Computed values

Compound & Case & Functional & Remark & Result \\
\hline
Mo-site Ti paired with a neighbouring Te vacancy in free-standing ML 2H-MoTe₂ & - & r²SCAN+rVV10 & a lower bound, as the guest's own compounds aren't counted; not checked against measurements & E^f[D^0] at the Mo-rich limit, with hcp Ti as the Ti reservoir 1.16 eV; E^f[D^0] at the Te-rich limit, with hcp Ti as the Ti reservoir 0.83 eV \\
α-cristobalite SiO₂ (101) with a trimethylsiloxy grafting density of 2.4 nm⁻² and a surface OH density of 2.4 nm⁻² & C atom (in a molecule with no bond to the surface; bonded to 3 H and O; C-O 1.41 Å) of intact adsorbed Hf(OMe)4, adsorbate coverage of 0.61 per nm² & PBEsol ΔSCF on r²SCAN+rVV10 geometries & its lab check passed, but had no case like this; one of several forms of this termination & C 1s binding energy (referenced to the vacuum level of the adsorbate-free surface, calibrated to one measured line) 290.51 eV \\
reaction H2* → 2 H* on Al-terminated γ-TiAl(110) precovered with 10.2 CH3 per nm² & in-plane cell area 1.37 nm² & r²SCAN+rVV10//rev-vdW-DF2 & the same calculation in rev-vdW-DF2 missed its lab check on clean surfaces' barriers; the surface itself rearranges; the layer rearranges into a lower form than its reference; the layer has a lower arrangement that the search missed; counts from the reactant's rearranged layer; may include a further rebuilding of the surface; the slab's lower magnetic state isn't used & activation energy (Ea) relative to the adsorbed reactant state 1.21 eV; reverse activation energy relative to the separately adsorbed products 2.89 eV \\
AlF3 & recoiling F atom, α-AlF3 structure, bonded to 2 Al, 176-atom cell at 0 K, kicked about 3° off [11-20], 39° from pointing at a bonded neighbour, on a line that passes 0.2 Å from the F atom 4.8 Å ahead & r²SCAN molecular dynamics & - & maximum kinetic energy of any atom other than the PKA at a recoil energy of 11.9 eV 2.1 eV; maximum kinetic energy of any atom other than the PKA at a recoil energy of 14.3 eV 2.8 eV; maximum kinetic energy of any atom other than the PKA at a recoil energy of 17.2 eV 3.7 eV; maximum kinetic energy of any atom other than the PKA at a recoil energy of 20.6 eV 4.8 eV; maximum kinetic energy of any atom other than the PKA at a recoil energy of 22.6 eV 5.5 eV; maximum kinetic energy of any atom other than the PKA at a recoil energy of 24.8 eV 6.2 eV \\
amorphous GaZnO_x (Ga/Zn = 2/1) & Ga atom (bonded to 4 O; 2.63 Å from the defect) at an O vacancy holding one H (charge +1; as H on metal; the missing O was bonded to 2 Ga and 1 Zn; nearest metals Ga at 2.1 Å, Zn at 2.4 Å, Ga at 2.5 Å, Ga at 2.6 Å and Zn at 3.2 Å) & r2SCAN meta-GGA & not checked against measurements; a learned potential made the glass; without the cell's charged background, about 0.2 eV higher per unit of positive charge; with the core hole its sign may differ & initial-state chemical shift of the Ga 1s binding energy from its mean in the defect-free film 0.17 eV; Ga 1s binding energy shift in the initial-state approximation, relative to the same atom without the defect 0.34 eV \\
GaP (gallium monophosphide) & P-on-Ga antisite defect (P_Ga), trigonal C_3v center, charge q = 0 & RPBE at r²SCAN's lattice & - & average P–P bond length over 3 bonds to the defect P in a 64-site supercell with one k-point 2.232 Å \\
theta-aluminium oxide & substitutional N impurity at the O site paired with a substitutional Ga impurity at the Al site (N_O–Ga_Al), charge 0, spin 1/2, on the Al site with 4 O at a mean 1.77 Å and the O site with 3 Al at a mean 1.79 Å, about C1 symmetry, nucleus: O with 3 Al at 1.76 to 1.88 Å, 2.9 Å from the atom with the most spin & DD-PBE0 on HSE06 geometries & - & isotropic ¹⁷O HFCC -4.60 MHz; ¹⁷O anisotropic HFCC A_aniso (A∥ = A_iso + 2A_aniso) -3.61 MHz; nuclear quadrupole coupling constant of ¹⁷O 3.71 MHz; Voronoi atomic spin population ρ 0.020 electrons \\
loss of one N atom from adsorbed CH₂N to the Al/Ru-terminated RuAl(110) surface, leaving CH₂* and N* & - & rev-vdW-DF2 & not checked against measurements & reaction energy E_rxn, non-interacting separate adsorbates 0.02 eV \\